Simulation summary

According to derived from perturbation theory for the dielectric response (r2SCAN), AlC₂O₃ (space group #12) has an in-plane optical anisotropy Δn of 0.256.
At the derived from perturbation theory for the dielectric response (r2SCAN) level, SbSeI (space group Pmn21) shows an in-plane optical anisotropy Δn of 1.609.
According to derived from perturbation theory for the dielectric response (r2SCAN), BiBr₂F (space group #63) has an in-plane optical anisotropy Δn of 0.989.
According to derived from perturbation theory for the dielectric response (r2SCAN), In2Te2BrCl (space group Pm) has an in-plane optical anisotropy Δn of 0.262.
According to derived from perturbation theory for the dielectric response (r2SCAN), yttrium selenide fluoride (space group #59) has an in-plane optical anisotropy Δn of 0.270.
According to derived from perturbation theory for the dielectric response (r2SCAN), SnGeSe₂ (space group #26) has an in-plane optical anisotropy Δn of 0.208.
At the derived from perturbation theory for the dielectric response (r2SCAN) level, GaTeI (space group #58) shows an in-plane optical anisotropy Δn of 0.055.
According to derived from perturbation theory for the dielectric response (r2SCAN), SiOTe (space group #36) has an in-plane optical anisotropy Δn of 0.786.
According to derived from perturbation theory for the dielectric response (r2SCAN), As₃PS₆ (space group #1) has an in-plane optical anisotropy Δn of 0.287.
At the derived from perturbation theory for the dielectric response (r2SCAN) level, ZrTeS2 (space group P21/m) shows an in-plane optical anisotropy Δn of 1.294.
According to derived from perturbation theory for the dielectric response (r2SCAN), Hf2GeN2I4 (space group Amm2) has an in-plane optical anisotropy Δn of 0.393.
According to derived from perturbation theory for the dielectric response (r2SCAN), zirconium trisulphide (space group #11) has an in-plane optical anisotropy Δn of 0.197.
At the derived from perturbation theory for the dielectric response (r2SCAN) level, orthorhombic germanium monoselenide shows an in-plane optical anisotropy Δn of 0.143.
According to derived from perturbation theory for the dielectric response (r2SCAN), InTeI (space group #14) has an in-plane optical anisotropy Δn of 0.112.